DFT results

Formula, Symmetry, Case, experiment, Theory, Remark, Valence band maximum below the vacuum level [eV]
LiI, Fm-3m, "(110) surface, 10.6 Å film", LiI (Fm-3m): ionisation energy = 7.3 eV (photoemission threshold), HSE06@PBE, -, 6.42
SnSiO4, Cmmm, "(010) surface, 12.9 Å film", -, WC, -, 7.38
(001) bismuth sesquioxide surface, P-421c, 8.3 Å thick layer, -, optB88-vdW, -, 6.66
zirconium(IV) oxide, -, "(001) slab, approx. thickness 8 Å, S instead of the outermost O", -, SCAN, -, 7.01
Ga8Se5S3, Cm, "2D slab, 1-layer", -, HSE06@PBE, doubtful, 6.48
Ta2Mo2O11, R-3m, "2D slab, 2L", -, HSE06@PBE, -, 9.80
(100) ditantalum pentoxide surface, Pmmn, 5.8 Å thick layer, -, PBE, -, 6.07
Hf2Se3S, Cm, "2D slab, 3L", -, PBEsol, -, 5.56
(110) TlBi surface, F-43m, 4.8 Å thick layer, -, PBEsol, -, 4.26
(111) caesium hexachlorogermanate surface, Fm-3m, 5.9 Å thick layer, -, PBEsol, -, 6.55
(11-20) MgCdSSe surface, P3m1, 8.3 Å thick layer, -, BLYP, -, 6.04
(110) HfSnS4 surface, Imma, 7.8 Å thick layer, -, r2SCAN, -, 6.42